| formula | space group | case | theory | remark | result |
|---|---|---|---|---|---|
| Co4CdCaO8 | F-43m, cubic | P = 20 GPa | DFT (PBE) | doubtful | hole mass (harmonic mean over directions) 5.112 m_e |
| MnFe2Pd4Ni5 | Pmm2 | - | TPSS | - | density of states within about 0.4 eV of the Fermi level 0.700 states/eV per atom; spin polarisation near the Fermi level -47.55 %; largest spin moment on one atom 3.694 μB |
| ZrHfMg2O6 | P4/mmm, tetragonal | - | DFT (r2SCAN) | - | formation energy -2.75 eV per atom |
| Ge2HfN4 | Pm, monoclinic | - | DFT (PBE) | doubtful | hole mass (harmonic mean over directions) 1.859 m_e |